According to r2SCAN+rVV10, Zn0.67Mg0.33O, layered hexagonal, buckling suppressed by constraint, Sn dopant on 4.17% and compensating V_cation on 4.17% of cation sites (zero stress, one Zn28Mg16Sn2O48 special quasirandom structure (SQS)) (remark: not checked against measurements) has a ΔE vs. wurtzite (B4) of 8.3 meV per formula unit. According to HSE06 on r2SCAN+rVV10 geometries, (Si, C)-codoped Al0.75Sc0.25N in the layered hexagonal structure (buckling fixed at zero, 4.17% cation and 4.17% anion substitution, respectively) (zero stress, one Al34Sc12Si2C2N46 special quasirandom structure (SQS)) (remark: not checked against measurements) has a ΔE vs. wurtzite (B4) of 139.3 meV per formula unit. At the HSE06 on r2SCAN+rVV10 geometries level, rock salt ZnO with Na on 25% of the cation sites and Al on 25% of the cation sites (stress-free, one quasi-random Zn24Na12Al12O48 cell) (remark: the same calculation in r2SCAN+rVV10 missed its lab check) shows a ΔE vs. wurtzite (B4) of 37.8 meV per formula unit. At the r²SCAN level, (Li, Si)-codoped GaN in the rocksalt structure (8.33% and 16.7% of cation sites, respectively) (zero stress, one Ga36Si8Li4N48 special quasirandom structure (SQS)) (remark: the same calculation in r2SCAN+rVV10 missed its lab check) shows a ΔE vs. wurtzite (B4) of 808.5 meV per formula unit. According to r²SCAN, B3-type GaN with cation-site occupancies of 25% Ca and 25% Ge (zero stress, one Ga24Ca12Ge12N48 special quasirandom structure (SQS)) (remark: not checked against measurements) has a ΔE vs. wurtzite (B4) of 72.8 meV per formula unit. At the r²SCAN level, Zn0.67Mg0.33O, layered hexagonal, buckling suppressed by constraint, La dopant on 12.5% and compensating V_cation on 6.25% of cation sites (zero stress, one Zn23Mg16La6O48 special quasirandom structure (SQS)) (remark: not checked against measurements) shows a ΔE vs. wurtzite (B4) of 86.2 meV per formula unit. At the r²SCAN level, layered hexagonal (held flat) AlN with Sr on 12.5% of the cation sites and Sn on 12.5% of the cation sites (stress-free, one quasi-random Al36Sr6Sn6N48 cell) (remark: not checked against measurements) shows a ΔE vs. wurtzite (B4) of 284.7 meV per formula unit. At the LDA level, zinc blende Al0.67Sc0.33N with As on 8.33% of the anion sites (zero stress, one Al32Sc16N44As4 special quasirandom structure (SQS)) (remark: not checked against measurements) shows a ΔE vs. wurtzite (B4) of 104.0 meV per formula unit. At the r²SCAN level, AlN in the flat-layer P6_3/mmc-type hexagonal structure (planarity imposed), with Be on 16.7% and Zr on 16.7% of cation sites (zero stress, one Al32Be8Zr8N48 special quasirandom structure (SQS)) (remark: not checked against measurements) shows a ΔE vs. wurtzite (B4) of 175.6 meV per formula unit. According to r2SCAN+rVV10, zinc blende AlN with Fe on 16.7% of the cation sites (stress-free, one quasi-random Al40Fe8N48 cell) (remark: not checked against measurements; an electronic state is unsure) has a ΔE vs. wurtzite (B4) of 41.6 meV per formula unit. At the r²SCAN level, zinc blende AlN with B on 4.17% of the cation sites and Gd on 4.17% of the cation sites (stress-free, one quasi-random Al44B2Gd2N48 cell) (remark: not checked against measurements) shows a ΔE vs. wurtzite (B4) of 54.1 meV per formula unit. According to r²SCAN, AlN in the flat-layer P6_3/mmc-type hexagonal structure (planarity imposed), with Be on 12.5% and Hf on 12.5% of cation sites (zero stress, one Al36Be6Hf6N48 special quasirandom structure (SQS)) (remark: not checked against measurements) has a ΔE vs. wurtzite (B4) of 175.2 meV per formula unit. According to r²SCAN, B3-type GaN with cation-site occupancies of 4.17% Sr and 4.17% Si (zero stress, one Ga44Sr2Si2N48 special quasirandom structure (SQS)) (remark: not checked against measurements) has a ΔE vs. wurtzite (B4) of 33.2 meV per formula unit. According to r²SCAN, rocksalt Al0.67Sc0.33N co-doped with 4.17% Hf on the cation sublattice and 4.17% C on the anion sublattice (zero stress, one Al30Sc16Hf2C2N46 special quasirandom structure (SQS)) (remark: the same calculation in r2SCAN+rVV10 missed its lab check) has a ΔE vs. wurtzite (B4) of 145.8 meV per formula unit. At the PBEsol level, (Ga, Y)-codoped AlN in the rocksalt structure (8.33% and 8.33% of cation sites, respectively) (zero stress, one Al40Ga4Y4N48 special quasirandom structure (SQS)) (remark: the same calculation in r2SCAN+rVV10 missed its lab check) shows a ΔE vs. wurtzite (B4) of 284.6 meV per formula unit. According to LDA, zinc blende GaN with Mg on 8.33% of the cation sites and Ta on 4.17% of the cation sites (stress-free, one quasi-random Ga42Mg4Ta2N48 cell) (remark: not checked against measurements) has a ΔE vs. wurtzite (B4) of 50.4 meV per formula unit. At the HSE06 on r2SCAN+rVV10 geometries level, Co-substituted ZnO in the rocksalt structure (Co cation-site fraction 4.17%) (zero stress, one Zn46Co2O48 special quasirandom structure (SQS)) (remark: the same calculation in r2SCAN+rVV10 missed its lab check; a structure has almost no gap, so the k-mesh may be too coarse) shows a ΔE vs. wurtzite (B4) of 255.6 meV per formula unit. According to LDA, (Be, Zr)-codoped GaN in the rocksalt structure (4.17% and 4.17% of cation sites, respectively) (zero stress, one Ga44Be2Zr2N48 special quasirandom structure (SQS)) (remark: the same calculation in r2SCAN+rVV10 missed its lab check) has a ΔE vs. wurtzite (B4) of 786.5 meV per formula unit. According to HSE06 on r2SCAN+rVV10 geometries, B3-type GaN with cation-site occupancies of 25% Ca and 12.5% Nb (zero stress, one Ga30Ca12Nb6N48 special quasirandom structure (SQS)) (remark: not checked against measurements) has a ΔE vs. wurtzite (B4) of 44.3 meV per formula unit. At the LDA level, (Zn, Ge)-codoped AlN in the rocksalt structure (8.33% and 8.33% of cation sites, respectively) (zero stress, one Al40Zn4Ge4N48 special quasirandom structure (SQS)) (remark: the same calculation in r2SCAN+rVV10 missed its lab check) shows a ΔE vs. wurtzite (B4) of 299.7 meV per formula unit. According to r2SCAN+rVV10, rock salt Al0.75Sc0.25N with Zn on 4.17% of the cation sites and Si on 4.17% of the cation sites (stress-free, one quasi-random Al32Sc12Si2Zn2N48 cell) (remark: this method missed its lab check) has a ΔE vs. wurtzite (B4) of 202.2 meV per formula unit. At the LDA level, zinc blende AlN with Mg on 12.5% of the cation sites and Hf on 12.5% of the cation sites (stress-free, one quasi-random Al36Mg6Hf6N48 cell) (remark: not checked against measurements) shows a ΔE vs. wurtzite (B4) of 35.4 meV per formula unit. At the PBEsol level, layered hexagonal (held flat) Al0.75Sc0.25N with Ca on 8.33% of the cation sites and Hf on 8.33% of the cation sites (stress-free, one quasi-random Al28Sc12Hf4Ca4N48 cell) (remark: not checked against measurements) shows a ΔE vs. wurtzite (B4) of 43.9 meV per formula unit. At the PBEsol level, (Mg, Zr)-codoped AlN in the rocksalt structure (12.5% and 12.5% of cation sites, respectively) (zero stress, one Al36Mg6Zr6N48 special quasirandom structure (SQS)) (remark: the same calculation in r2SCAN+rVV10 missed its lab check) shows a ΔE vs. wurtzite (B4) of 75.9 meV per formula unit.